{"compound": "wurtzite-type GaN with zinc substituted on 16.7% and silicon on 16.7% of the cation sites", "system": "(0001) film, -2% biaxial strain, one Ga₃₂Zn₈Si₈N₄₈ SQS", "method": "r²SCAN+rVV10", "mean Si charge state from Bader partitioning, positive for electron loss [e]": 3.15}
{"compound": "4H-SiC", "space_group": "P63mc", "system": "Zn on Si's site, on the hexagonal site of Si, net spin 2 μB at charge 0 and 1 μB at charge -1, in a metastable form at charge 0 and -1", "method": "DD-r²SCAN + one-dimensional multiphonon theory with HSE06 coupling", "remark": "the spin is unsure; the carrier changes its orbital on the way; from an extrapolated curve; other routes probably dominate; such values missed their lab check badly, and real capture can be far faster", "σp (direct multiphonon, 300 K, q = -1) [cm²]": 1.1e-15}
{"compound": "ordered Hf₀.₅Zr₀.₅O₂", "space_group": "Pc", "system": "Al at the Zr position complexed with W at the Hf position, polar orthorhombic phase, Hf and Zr in alternate (001) planes, charge +2, spin 1/2, about C1 symmetry, nucleus: Zr with 7 O at 2.06 to 2.30 Å, 3.64 Å from the atom with the most spin", "method": "HSE06", "remark": "the isotropic part lacks core polarization", "anisotropic component (A∥ − A_iso)/2 of the ⁹¹Zr hyperfine tensor [MHz]": -0.25}
{"compound": "amorphous gallium zinc oxide with an atomic Ga:Zn ratio of 1:5", "system": "Zn atom (bonded to 3 O at 1.86 to 2.02 Å), quenched sample no. 4, free of defects", "method": "r²SCAN", "remark": "such values missed their lab check; a learned potential made the glass; the sign means little, as η is near 1", "nuclear quadrupole coupling constant C_Q of ⁶⁷Zn [MHz]": 40.3, "asymmetry parameter η of the electric field gradient tensor": 0.99}
{"compound": "amorphous In-Ga oxide (In:Ga = 3:1)", "system": "In atom (with a share of the trapped electrons; neighbours O at 2.12, 2.14, 2.17, 2.23 and 2.24 Å; nearest metal In at 2.95 Å; 2.17 Å from the defect) at an O vacancy with one H 2.6 Å away (charge -1; as H on metal; the missing O was bonded to 3 In; the metals nearest to the vacant site are In at 1.6 Å, In at 2.2 Å, In at 2.5 Å, In at 2.8 Å and Ga at 3.0 Å)", "method": "r²SCAN", "remark": "a learned potential made the glass; it may ionize in a larger cell; metals trap two of the electrons, and in HSE06 such forms are almost never as stable as charge +1", "sphere-projected s population difference for the same atom (defective minus defect-free)": 0.05}
{"compound": "(0001) surface of β-Si₃N₄ bearing 6.0 NH₂ and 6.0 NH per square nanometer", "system": "band of the Si-N stretch of NH2 bonded to Si (one mode per cell) at the reacting site after the step N-H* + SiMe2(NMe2)2 → N-SiMe(NMe2)2* + CH4, cell covering 1.5 square nanometres", "method": "PBEsol", "remark": "not checked against measurements; the product may have lower forms", "IIR per cell (E ⊥ surface) [km/mol]": 7.0}
{"compound": "zinc-blende GaAs", "space_group": "F-43m", "system": "Mo on Ga's site, net spin 1 μB at charge 0 and 0 μB at charge -1", "method": "r²SCAN + one-dimensional multiphonon theory with HSE06 coupling", "remark": "the spin is unsure; one charge would lose its carrier to a band; other routes probably dominate; depends on where the coupling is taken; such values missed their lab check badly, and real capture can be far faster", "σn (direct multiphonon, 300 K, q = 0) [cm²]": 1.2e-22}
{"compound": "lone F adatom on an octahedrally coordinated (1T) HfSe₂ monolayer", "method": "r²SCAN+rVV10", "remark": "not checked against measurements; may depend on the cell and k-mesh", "Ead, free-atom reference (negative for exothermic adsorption) [eV]": -2.984}
{"compound": "θ-Al2O3", "space_group": "C2/m", "system": "F on O's site, on the O site with 3 Al neighbours at a mean 1.79 Å, net spin 1 μB at charge 0 and 0 μB at charge -1, in a metastable form at charge -1", "method": "DD-r²SCAN", "remark": "one charge is never the lowest (negative U)", "ε(−1/0) − Ev [eV]": 7.22, "Ec − ε(−1/0) [eV]": 1.43}
{"compound": "bimolecular gas-phase exchange WO₂(C₂H₅)Cl + Zn(C₂H₅)₂ → WO₂(C₂H₅)₂ + Zn(C₂H₅)Cl", "method": "PW6B95-D3(BJ)//ωB97X-D3(BJ)", "remark": "not checked against measurements", "heat of reaction ΔH at 298 K [kJ/mol]": -27.8}
{"compound": "heavily zinc-doped GaAlAs₂ (P-4m2) with 12.5% aluminum-site substitution (1.4×10²¹ cm⁻³)", "system": "neutral dopants arranged periodically in an ordered alloy, fixed undoped r2SCAN cell, without spin-orbit interaction", "method": "r²SCAN", "remark": "not checked against measurements", "root-mean-square matrix element for hole scattering by dopants, multiplied by the cell volume, at wavevector transfer 0.78 Å⁻¹ and 0.23 eV from the band edge [eV Å³]": 78}
{"compound": "amorphous indium zinc oxide with an atomic In:Zn ratio of 1:1", "system": "O atom (bonded to 1 In and 3 Zn; 3.74 Å from the defect) at an O vacancy (charge +2; the missing O was bonded to 4 In; nearest metals In at 2.2 Å, In at 2.3 Å, In at 2.4 Å, In at 2.8 Å and Zn at 3.2 Å)", "method": "r²SCAN", "remark": "not checked against measurements; a learned potential made the glass; without the cell's charged background, about 0.2 eV higher per unit of positive charge; with the core hole its sign may differ", "initial-state oxygen 1s core-electron binding energy minus its mean value in the film without defects [eV]": 0.30, "initial-state O 1s core-level shift (CLS) from the same atom's binding energy in the pristine structure [eV]": 0.12}
{"compound": "N outdiffusion at Ru(101̄5) (stepped surface)", "system": "N_sub → N_ads between lowest-energy sites, starting depth ≤ 2.15 Å, weakest-bound of 10 adatoms per cell (9.9 nm⁻²), the rest coadsorbed", "method": "rev-vdW-DF2 + harmonic transition-state theory", "remark": "not checked against measurements; rough, as the saddle is mainly a motion of other atoms; the saddle leads to a state with another adatom moved", "log₁₀ rate constant (s⁻¹) at 200 °C": -3.1, "log₁₀ rate constant (s⁻¹) at 300 °C": -0.3, "log₁₀ rate constant (s⁻¹) at 400 °C": 1.7}
{"compound": "initially adsorbate-free p(2×2) buckled-dimer Si₀.₅Ge₀.₅(100), bearing 3.3 adsorbed H atoms per nm²", "system": "removal of one surface atom as SiH(g), simulation cell with a 1.23 nm² cross-section parallel to the surface", "method": "RPBE//r²SCAN+rVV10", "remark": "not checked against measurements; an upper bound; one random arrangement of the alloy", "energy cost of removal at the easiest site found, with any ligands abstracted from the surface [eV]": 5.24}
{"compound": "zircon-type ZrSiO₄", "system": "F at the O position complexed with P at the Si position, charge -1, spin 1/2, about C1 symmetry, nucleus: O with 1 Si at 1.62 Å and 2 Zr at 2.21 to 2.24 Å, 5.65 Å from the atom with the most spin", "method": "DD-PBE0 on HSE06 geometries", "remark": "this charge is never the stable one", "isotropic ¹⁷O HFCC [MHz]": -7.50, "anisotropic part b of the ¹⁷O hyperfine interaction (A∥ = a_iso + 2b) [MHz]": -0.55, "integrated spin magnetization in the atom's Voronoi volume [electrons]": 0.009}
{"compound": "hexagonal GaN", "system": "Li at the Ga position complexed with a F interstitial defect, spin state with total moment 1 μB for defect charge -2 and 0 μB for defect charge -3", "method": "HISS", "remark": "the pair isn't bound at some charges; from an extrapolated curve; such barriers missed their lab check, and real ones can be far lower", "classical hole-capture energy barrier from the crossing of the configuration-coordinate curves, initial charge -3 [eV]": 1.09}
{"compound": "reaction Ni(CH2CHCH2)(Cp)* → Ni(CH2CCH2)(Cp)* + H* on Ni-terminated δ-Ni2Si(100) (axes b < a < c) precovered with 2.9 N(CH3)2 per nm²", "system": "1.05 nm² of surface per periodic cell", "method": "harmonic transition-state theory on RPBE//rev-vdW-DF2", "remark": "the layer rearranges into a higher form than its reference, and a lower one may exist; an adsorbate's ring lies on the surface, and has nearly left its metal; may be too fast, as any rise to the separated fragments isn't counted; the reactant is unbound in this method, so this means little", "log10 of the forward rate constant in s⁻¹ at 200 °C": 1.4, "log10 of the forward rate constant in s⁻¹ at 300 °C": 3.6, "log10 of the forward rate constant in s⁻¹ at 400 °C": 5.1}
{"compound": "TiN", "space_group": "Fm3̄m", "system": "ordered substitutional alloy with V occupying 1/8 of the Ti sites, neutral Ti7VN8 cell of symmetry Fm-3m, in tension along [100], other stresses relaxed", "method": "r²SCAN", "bond distance r_V–N (bond with the largest elongation, ε_tensile = 12.5%) [Å]": 2.398, "bond distance r_V–N (bond with the largest elongation, ε_tensile = 15%) [Å]": 2.456, "bond distance r_V–N (bond with the largest elongation, ε_tensile = 17.5%) [Å]": 2.516, "bond distance r_V–N (bond with the largest elongation, ε_tensile = 20%) [Å]": 2.578}
{"compound": "the gas-phase dissociative electron attachment e⁻ + WCl4Br → WCl3Br + Cl⁻", "method": "CCSD(T)//ωB97X-D3(BJ)", "remark": "not checked against measurements; some of this molecule's thresholds have a large triples correction", "thermodynamic threshold energy at 0 K [eV]": -0.81}
{"compound": "TMS-functionalized α-cristobalite SiO₂(101) with 2.4 O-TMS and 2.4 OH per nm²", "system": "N atom (in a molecule with no bond to the surface; bonded to 2 C and Hf; one of 4 alike) of intact adsorbed Hf(NEt2)4, at a coverage of 0.61/nm²", "method": "r²SCAN ΔSCF on r²SCAN+rVV10 geometries", "remark": "not checked against measurements; one of several forms of this termination", "ΔEB(N 1s) vs. N bonded to 2 C and Hf in gas-phase Hf[N(C2H5)2]4 [eV]": -0.74, "initial-state part of the N 1s shift (relative to N bonded to 2 C and Hf in gaseous Hf(NEt2)4) [eV]": -0.13, "final-state (screening) part of the N 1s shift (relative to N bonded to 2 C and Hf in gaseous Hf(NEt2)4) [eV]": -0.61}
{"compound": "SrO-ended tetragonal SrTiO₃(001) after HF adsorption at 7.4 per nm² on the bare surface", "system": "simulation cell with a 1.21 nm² cross-section parallel to the surface", "method": "rev-vdW-DF2//r²SCAN+rVV10", "remark": "a rebuilt layer, which a real surface needn't reach", "E_vac(modified) − E_vac(unmodified), each relative to the potential deep in the slab [eV]": 2.42}
{"compound": "zinc-blende AlAs", "space_group": "F-43m", "system": "Zn migration by the interstitial mechanism, path: the lowest for long-range travel, charge +2", "method": "r²SCAN", "remark": "not checked against measurements", "lowest principal component of the activation elastic dipole tensor, transition state minus the orientation average of the ground state (positive if the crystal expands) [eV]": -0.8, "middle principal value of the elastic dipole difference between the transition state and the orientational average of the ground state, positive for expansion [eV]": 0.4, "ΔP_max, largest principal elastic dipole of the transition state after subtracting the orientation-averaged ground-state dipole (positive for dilatation of the crystal) [eV]": 0.4}
{"compound": "amorphous La2Si2O7", "system": "reaction Si-O + H2S → Si-SH + H-O of one molecule with one Si-O bond, at one 1.61 Å bond picked for a low transition state, with the attacked Si bonded to 4 O, and the leaving O to 1 Si and 2 La at angles of 99° and 109° to the bond, in the product", "method": "r²SCAN+rVV10", "remark": "a learned potential made the glass; other bonds change too; the attacked bond doesn't fully break", "Si(attacked)–O(leaving) distance [Å]": 1.70, "Si(attacked)–S(molecule) distance [Å]": 2.35, "S–H distance (S from the molecule, H the transferred atom) [Å]": 2.72, "distance of the transferred hydrogen atom from the leaving oxygen atom [Å]": 0.99}
{"compound": "GaN (wurtzite), Nd content 33.3% of cation sites", "system": "stress-free, Ga₃₂Nd₁₆N₄₈ SQS supercell, one configuration, monodomain", "method": "LDA", "remark": "not checked against measurements", "piezoelectric constant e33 [C/m²]": 1.39, "piezoelectric constant e31 [C/m²]": -0.86, "piezoelectric constant e15 [C/m²]": -0.50, "piezoelectric stress constant e31,f of a clamped thin film [C/m²]": -1.57}